When BaIn$_{2}$Sb$_{2}$ (P6$_{3}$/mmc) is calculated with r2SCAN+rVV10, the centroid of the occupied Sb 5s PDOS (E$_{F}$ = 0) is -9.73 eV, the antimony 5p occupation number per atom is 4.0 and the centroid of the occupied Sb 5p PDOS (E$_{F}$ = 0) is -2.80 eV.
We ran DFT-r2SCAN on sodium monouranate (Pccn) and found that its average electron effective mass is 29.00 m_0.
We ran DFT-r2SCAN on ZrPt$_{2}$In$_{7}$ (I4/mmm) and found that its computed band-gap energy (incl. SOC) is 0.00 eV.
We ran DFT-r2SCAN on Lu$_{4}$AsS$_{3}$ (I4/mmm) and found that its N(E$_{F}$) is 0.36 per eV per atom.